Computed values

| Crystal | Symmetry | Method | Calculated maximum gap around the Fermi energy [eV] | Calculated highest occupied to lowest unoccupied eigenvalue gap [eV] | experiment |
|---|---|---|---|---|---|
| Zn$_{2}$STe | R3m | HSE06@PBE | 1.035 | 1.035 | ZnS0.5Te0.5 (alloy): band gap = 2.36 eV |